crystal & symmetry & theory & bulk modulus [GPa] \\
\hline
Ta$_{4}$V$_{5}$WC$_{5}$ & P3m1 & PET-OMAD-S (machine-learned potential) & 234 \\
Ba$_{3}$Pd$_{2}$Ge$_{4}$ & C2/m & MACE-MPA-0 (machine-learned potential) & 45 \\
Ba$_{3}$NiRu$_{2}$Ir$_{3}$Sb$_{6}$ & F222 & PET-OMat-S (machine-learned potential) & 60 \\
Fe$_{13}$Ir$_{3}$ & P4/mmm & PET-OMat-S (machine-learned potential) & 163 \\
CdZn$_{4}$Se$_{2}$Te$_{3}$ & R3m & PET-OMat-S (machine-learned potential) & 43 \\
TaW8 & I4/mmm & EAM (force field) & 293 \\
Sr$_{3}$Lu$_{4}$O$_{9}$ & R32 & SevenNet-l3i5 (machine-learned potential) & 116 \\
Sc$_{3}$Pd$_{2}$Zn & P4/mmm & PET-MAD-S 1.6 (machine-learned potential) & 89 \\
CaMgS$_{2}$O$_{8}$ & P$\bar{3}$m1 & DFT (r2SCAN) & 84 \\
Ta5W2 & R-3m & DFT (PBEsol) & 236 \\
Ca2Zn3In & Cm & DFT (PBEsol) & 50 \\
LaMnSbO6 & P312 & SevenNet-l3i5 (machine-learned potential) & 130 \\
Ta2WB2 & P4/mbm & PET-OMat-S (machine-learned potential) & 287 \\
Nb2CoAl3 & P63/mmc & DFT (PBEsol) & 171 \\
Ba$_{2}$Pt$_{6}$GaAs & R$\bar{3}$m & PET-OMat-S (machine-learned potential) & 98 \\
Sc$_{2}$As & P4/nmm & DFT (PBEsol) & 92 \\
Pd$_{5}$AgAu$_{2}$ & Cmmm & EAM (force field) & 172 \\
MnCr$_{3}$Pt$_{12}$ & Im$\bar{3}$m & DFT (LDA) & 282 \\
Sc$_{8}$As$_{2}$Se$_{5}$S & Immm & PET-OMAD-S (machine-learned potential) & 93 \\
Au$_{2}$Cu$_{13}$ & P$\bar{1}$ & DFT (PBEsol) & 168 \\
Sr3Sn2GeF18 & R32 & SevenNet-l3i5+D3(BJ) (machine-learned potential) & 29 \\
Ni$_{6}$TiSiGe$_{3}$ & P$\bar{6}$m2 & MACE-MPA-0 (machine-learned potential) & 163 \\
CuAg$_{4}$Au$_{3}$Al & Cm & PET-OMat-S (machine-learned potential) & 106 \\
LaNiAu$_{2}$ & Cmcm & PET-OMat-S (machine-learned potential) & 100 \\